DFT results

r2SCAN+rVV10//rev-vdW-DF2 gives the dissociation of adsorbed Co(CO)₃(NO) into adsorbed Co(CO)₃ and NO on the Co/Si-terminated CoSi(100) surface bearing 3.4 CO per nm² (cell cross-section 1.17 nm^2) (remark: the same calculation in rev-vdW-DF2 missed its lab check on clean surfaces' barriers; the barrier may be too high, as the path starts above the reactants' lowest state; the slab's lower magnetic state isn't used) an E_TS relative to the gas-phase reactant of -1.82 eV.
RPBE//rev-vdW-DF2 gives SiH₃CH₃(ads) → SiH₂CH₃(ads) + H(ads) on MoSi₂(112) (tetragonal, Si termination, O precoverage 12.1 nm⁻²) (cell cross-section 1.24 nm^2) (remark: the surface itself rearranges; the layer has a lower arrangement that the search missed; may include a further rebuilding of the surface) a transition-state energy relative to the adsorbed reactant of 1.51 eV and a reverse activation energy relative to the separately adsorbed products of 1.41 eV.
PBEsol gives the band of the bend of OH bonded to two Al (mixed with the rock of CH3 bonded to Si; the 3rd highest in wavenumber of 3 such; 3 modes per cell) at the reacting site before the step O-SiMe3* + AlMe3 → O-AlMe2* + SiMe4 (earlier: SiMe3(NMe2) binds at O-H and loses NMe2 as HNMe2) on hydroxylated α-Al₂O₃(0001) with a bridging OH density of 15.3 nm⁻² (supercell cross-section 1.4 nm²) (remark: not checked against measurements) an infrared band strength per cell for out-of-plane polarisation of 32 km/mol.
HSE06 predicts that Al at the Ge site of monolayer GeS in its puckered, phosphorene-type phase (free-standing) (remark: not checked against measurements) has a formation energy when neutral (from fcc Al and diamond-structure Ge) of -0.72 eV.
r2SCAN+rVV10 on rev-vdW-DF2 geometries gives an ordered monolayer of the alkyne C20H38 (R-C≡CH → RCC* + ½ H2, R = octadecyl) on bare TiN(100) (3.74 molecules per nm², 1 per cell) (remark: this kind of calculation missed its lab check; such changes were mostly too negative) a work function change upon coating of 0.96 eV.
rev-vdW-DF2 gives an ordered monolayer of the thiol C7H8S (R-SH → RS* + ½ H2, R = benzyl) on bare Al(111) substrate (1-molecule cell, 3.63 molecules/nm²) (remark: this kind of calculation missed its lab check; such tilts were far too large) a chain tilt θ_t away from the perpendicular to the surface of 46 degrees.
HSE06 gives a rhenium substitutional on aluminum (Re_Al) in w-AlN (spin magnetic moments of 5 and 4 μB in charge states -1 and -2, respectively, metastable in charge state -2) (remark: such values missed their lab check) an emission bandwidth at 0 K for hole capture by a center of charge -2 of 0.44 eV.
PBE0-D3(BJ)/SMD//B3LYP-D4 predicts that the hydrolysis of the Si-Si bond in SiH₂(SiH₃)-SiH₃ (a cluster model of silicon) in aqueous solution (1 extra explicit H2O, pure water, direct path, no adduct) (remark: this method missed its lab check; the change with temperature is unreliable) has a log10 k (Eyring, per bond, k in s⁻¹, 80 °C, pure water) of -11.3 and a log10 k (Eyring, per bond, k in s⁻¹, 160 °C, pure water) of -8.0.
HSE06 on r2SCAN geometries predicts that an O atom (bonded to 2 In and 2 Zn; 3.63 Å from the defect) at interstitial H (charge +1; as a hydroxyl; nearest metals Zn at 2.4 Å, In at 2.6 Å, In at 2.8 Å, In at 2.9 Å and In at 3.0 Å) in amorphous In-Zn oxide (In:Zn = 2:1) (remark: such values missed their lab check; a learned potential made the glass; the structure isn't a minimum in HSE06) has a ¹⁷O quadrupolar coupling constant C_Q of 1.87 MHz.
HSE06 ΔSCF predicts that an added Si atom (bonded to 4 N at 1.71 to 1.80 Å; 6.8 Å into the amorphous Si3N4 from the interface) at interstitial Si (charge +2; 6.8 Å into the amorphous Si3N4 from the interface) in a stack of layer of SiO₂ on top of Si₃N₄ (remark: atoms' shifts narrowly missed their lab check; one small model of the interface; includes a wider rearrangement of the stack; a bond of the stack has broken; the frozen core made Si's shifts 12% too large in test molecules; not converged with the cell's size) has an E_B − ⟨E_B⟩ for Si 2p (average taken inside the amorphous Si₃N₄ without the defect) of 1.06 eV.
PBEsol predicts that Mo at the coincidence-site interface formed by Ru(0001) and wurtzite-type AlN(000-1) with N termination (solute coverage 1 atom per 0.76 nm², 4:3 coincidence cell, 30° rotation, AlN strained 0.5% and 0.5%) (remark: the same calculation in r2SCAN missed its lab check; an idealized interface, with no sites tried inside the AlN; includes a transfer of charge that parted faces wouldn't have) has a ΔW_sep per solute atom (Rice-Wang), solute on the AlN fracture surface, negative for embrittlement of -1.62 eV.
r2SCAN+rVV10 gives the reaction Ge-Ge + H2O → Ge-OH + H-Ge of one molecule with one Ge-Ge bond in amorphous phase of GeSe (one typical bond, r = 2.5 Å, attacked Ge with CN_Se = 2 and CN_Ge = 2, leaving Ge with CN_Se = 2 and CN_Ge = 2, leaving-atom angles to the bond 92°/99°/144°) (remark: barely checked against measurements; a learned potential made the glass; probably about 0.2 eV too low, to judge by coupled cluster on molecules) a ΔE‡ (relative to the separated gas molecule and glass) of 1.57 eV and an activation energy relative to the molecule's lowest-energy state next to the bond of 2.11 eV.